Computed values

monoclinic O2Zr (P21/c), Ru interstitial by r2SCAN with HSE06 band edges (remark: a lower state may be missing; the carriers may be the host's own; a charge may not be stable) → maximum stable charge state, q_max 5 e
c(4×4)β reconstruction of clean GaAs(001), neutral In atom on Ga's site, slab model with a 1.28 nm² lateral cell by ωB97M-V//r2SCAN+rVV10 (remark: r2SCAN+rVV10 missed its lab check) → segregation energy from the ninth atomic layer to the third atomic layer (negative if favourable) -0.26 eV, segregation energy from the ninth atomic layer to the fifth atomic layer (negative if favourable) -0.05 eV, segregation energy from the ninth atomic layer to the seventh atomic layer (negative if favourable) -0.05 eV